Simulation summary

NaSr2GaP3 (C2/m) by DFT (r2SCAN) → V/N 24.0 Å^3/atom
rhombohedral CaY2P (No. 166) by r2SCAN+rVV10 → V/N 31.6 Å^3/atom
tetragonal Ce3Os4Ge13 (No. 105) by DFT (r2SCAN) → V/N 18.7 Å^3/atom
orthorhombic Cr3NiB3 (No. 63) by DFT (r2SCAN) → V/N 8.8 Å^3/atom